Computed values

formula & symmetry & theory & result \\
\hline
Y2RhP & Amm2, No. 38 & r2SCAN & ρλ along the worst axis 273 ×10⁻¹⁶ Ω m² \\
Bi4V2O11 & P1, No. 1 & r2SCAN & hull distance 80 meV per atom; cohesive energy of the solid 4.73 eV per atom; ρ 6.20 g/cc; energy of formation including the spin-orbit interaction -1.697 eV per atom \\